compound & symmetry & theory & remark & energy of mixing from CuGaSe2 and CuAlSe2 in the I-42d structure [meV/atom] \\
\hline
Cu2AlGaSe4 & I-4 & DFT (LDA) & doubtful: it includes the strain energy of another functional's geometry & 1.718 \\